DFT results

A neutral vacancy on the sulfur sublattice (V_S) (site 3 of 4) in K2B2S7 in No. 2 (cell size N_atoms = 44) was studied in r2SCAN, where its average outward displacement of the defect's nearest neighbors equals -0.574 Å and its max. displacement of host atoms equals 1.208 Å. A neutral Cr vacancy (site 1 of 3) in TlCr5S8 in C2/m (28-atom cell) was studied in HSE06 (remark: not the ground state), where its calculated largest energy gap near the Fermi level equals 0.576 eV, its calculated energy separation between the highest filled and lowest empty states equals 0.000 eV, its total magnetization of the cell equals 24 Bohr magnetons and its largest on-site spin moment equals 3.096 Bohr magnetons. Mn3Ru2CoAs3 in No. 38 was studied in PBEsol, where its polycrystalline longitudinal sound velocity equals 5.629 km s⁻¹, its isotropic aggregate VS equals 2.857 km s⁻¹ and its Debye temperature from elastic constants equals 399.6 K. LiC2HO2 in No. 2 was studied in LDA, where its calculated lowest direct band-gap energy E_dir equals 3.133 eV. Within PBEsol, a neutral vacancy on the oxygen sublattice (V_O) (site 2 of 5) in TaTi5O12 in No. 12 (cell size N_atoms = 36) is found to have an electronic density of states near the Fermi level (within about 0.4 eV) of 0.505 states/eV per atom. Within PET-OMat-S (machine-learned potential), a neutral carbon-on-nickel antisite (C_Ni) in NiCN2 in No. 63 (32-atom cell, μi = μi(pure element)) is found to have a formation energy E_f of 2.63 eV. the scheelite-type SrWO4 (101) surface (t_film = 9.8 Å) was studied in HSE06, where its ionisation energy equals 6.92 eV. Within rev-vdW-DF2, Mo substituting for Ta in TaPt9Cu2 in P4/mmm (1 in 4) (remark: doubtful: it includes the strain energy of another functional's geometry) is found to have a substitutional energy of 1.96 eV.